Li-Fe-Ir compound LiFe3Ir4 (space group #123) by r²SCAN => net moment 0.0 μB per atom